Computed values

Within optB86b-vdW, a (0001)-oriented surface of La3Y intermetallic [P6_3/mmc] (12.0 Å slab) (remark: doubtful: it includes the strain energy of another functional's geometry) is found to have a surface formation energy of 0.94 J m-2.